Within r2SCAN, Gd1 Pt1 Rh1 (Imma) is found to have an electron occupation of the 5d subshell per gadolinium atom of 2.1, a DOS-weighted average of E − E_F over occupied Gd 5d states of -2.99 eV, an electron occupation of the 4f subshell per gadolinium atom of 7.1, a DOS-weighted average of E − E_F over occupied Gd 4f states of -5.46 eV, an electron occupation of the 4d subshell per rhodium atom of 8.3 and a DOS-weighted average of E − E_F over occupied Rh 4d states of -2.53 eV.
Al2 Mo1 Ti3 (P-3m1) was studied in r2SCAN, where its ΔE_f equals -0.42 eV atom⁻¹.
Within r2SCAN+rVV10, Ce2 K1 Se6 Tl3 (C2/m) is found to have an electron occupation of the 3p subshell per potassium atom of 6.0, a centre of gravity of the occupied K 3p states with respect to the top of the valence band of -13.24 eV, an electron occupation of the 6s subshell per thallium atom of 1.9, a centre of gravity of the occupied Tl 6s states with respect to the top of the valence band of -4.51 eV, an electron occupation of the 6p subshell per thallium atom of 1.0 and an electron occupation of the 5d subshell per cerium atom of 2.1.
Co2PdRhO6 (R3) was studied in r2SCAN+U, where its V/N equals 10.0 Å³/atom.